First-principles data

crystal, system, functional, remark, result
rock-salt MgO supercell with 4 of its 16 Mg atoms replaced by Be, "lowest arrangement found, stress-free, space group Pmn21, pseudocubic axes a ≤ b ≤ c, single domain at 0 K and fixed strain", DFT (LDA), "the same calculation in r2SCAN+rVV10 missed its lab check; r2SCAN+rVV10 misses the rise in permittivity seen in real (Be,Mg)O films", static relative permittivity ε_r (lowest principal value) 8.04; principal static dielectric constant ε_2 (ε_1 ≤ ε_2 ≤ ε_3) 8.62; static dielectric constant ε_s (largest principal component) 8.96
defective SrTiO3 in the perovskite structure with 1 O vacancy and 1 Ti-site Zn per 8 f.u., "lowest-energy configuration found, zero stress, space group Pm, pseudocubic axes a ≤ b ≤ c, single-domain response at 0 K and constant strain", DFT (LDA), "the same calculation in r2SCAN+rVV10 missed its lab check; functionals disagree over twofold along one direction; the cell is polar, so this may be a frozen ferroelectric's response; omits the quantum motion that keeps real SrTiO3 non-polar", static relative permittivity ε_r (lowest principal value) 133; principal static dielectric constant ε_2 (ε_1 ≤ ε_2 ≤ ε_3) 146; static dielectric constant ε_s (largest principal component) 179
perovskite-phase LaAlO3, "(111) film biaxially strained by -2%, C2/m structure, pseudo-cubic cell with a ≤ b ≤ c, single domain, clamped at constant strain, 0 K", DFT (LDA), not checked against measurements, static relative permittivity ε_r (lowest principal value) 21.1; principal static dielectric constant ε_2 (ε_1 ≤ ε_2 ≤ ε_3) 22.5; static dielectric constant ε_s (largest principal component) 24.2
rock-salt MgO supercell with 1 of its 16 Mg atoms replaced by Be, "(001) film at -2% biaxial strain, space group Cm, pseudocubic axes a ≤ b, single domain at 0 K and fixed strain", r2SCAN+rVV10 with PBEsol's Born charges and ε∞, "this method missed its lab check; r2SCAN+rVV10 misses the rise in permittivity seen in real (Be,Mg)O films", static relative permittivity ε_r (lowest principal value) 8.64; principal static dielectric constant ε_2 (ε_1 ≤ ε_2 ≤ ε_3) 9.40; static dielectric constant ε_s (largest principal component) 11.9
rutile modification of TiO2, "(111) film strained to take up 50% of its lattice mismatch with WO2, single-domain C2/c phase, ideal rutile frame with a ≤ b, at 0 K and constant strain", DFT (LDA), the same calculation in r2SCAN+rVV10 missed its lab check; undoped rutile TiO2 comes out much too soft, static relative permittivity ε_r (lowest principal value) 91.8; principal static dielectric constant ε_2 (ε_1 ≤ ε_2 ≤ ε_3) 99.1; static dielectric constant ε_s (largest principal component) 246
perovskite-phase SrTiO3, "(001) film at +3% biaxial strain, space group Ima2, pseudocubic axes a ≤ b, single domain at 0 K and fixed strain", DFT-PBEsol, "the same calculation in r2SCAN+rVV10 missed its lab check; the cell is polar, so this may be a frozen ferroelectric's response; omits the quantum motion that keeps real SrTiO3 non-polar", static relative permittivity ε_r (lowest principal value) 30.2; principal static dielectric constant ε_2 (ε_1 ≤ ε_2 ≤ ε_3) 63.1; static dielectric constant ε_s (largest principal component) 69.5
perovskite SrHfO3 with 1 Y for Hf and 1 Ta for Hf in 8 formula units, "lowest arrangement found, stress-free, space group P-1, pseudocubic axes a ≤ b ≤ c, single domain at 0 K and fixed strain", DFT-PBEsol, the same calculation in r2SCAN+rVV10 missed its lab check, static relative permittivity ε_r (lowest principal value) 29.1; principal static dielectric constant ε_2 (ε_1 ≤ ε_2 ≤ ε_3) 37.0; static dielectric constant ε_s (largest principal component) 42.9
perovskite CaTiO3 with 1 Y for Ti and 1 interstitial H in 8 formula units, "lowest arrangement found, stress-free, space group P1, pseudocubic axes a ≤ b ≤ c, single domain at 0 K and fixed strain", DFT (LDA), "the same calculation in r2SCAN+rVV10 missed its lab check; a very soft mode makes the permittivity uncertain along one axis; the cell is polar, so this may be a frozen ferroelectric's response; r2SCAN+rVV10 overestimates undoped CaTiO3's permittivity", static relative permittivity ε_r (lowest principal value) 45.6; principal static dielectric constant ε_2 (ε_1 ≤ ε_2 ≤ ε_3) 57.6; static dielectric constant ε_s (largest principal component) 211
Zr-doped rutile TiO2 (1 Zr replacing Ti in 8 formula units), "(001) film at +2% biaxial strain, space group C2, the ideal rutile cell's axes a ≤ b, single domain at 0 K and fixed strain", r2SCAN+rVV10 with PBEsol's Born charges and ε∞, "this method missed its lab check; functionals disagree on how polar it is; the cell is polar, so this may be a frozen ferroelectric's response; undoped rutile TiO2 comes out much too soft", static relative permittivity ε_r (lowest principal value) 158; principal static dielectric constant ε_2 (ε_1 ≤ ε_2 ≤ ε_3) 184; static dielectric constant ε_s (largest principal component) 700
rutile-type TiO2–ZrO2 superlattice with (001) interfaces, "2/1 cation-layer stacking, stress-free C2/c structure, ideal rutile axes, a ≤ b, monodomain, clamped-cell response at 0 K", r2SCAN+rVV10 with PBEsol's Born charges and ε∞, this method missed its lab check; the rutile cell can't hold a distortion that may lower it; its symmetry isn't settled; undoped rutile TiO2 comes out much too soft, static relative permittivity ε_r (lowest principal value) 105; lower bound on the middle principal static permittivity 120; static dielectric constant ε_s (largest principal component) 192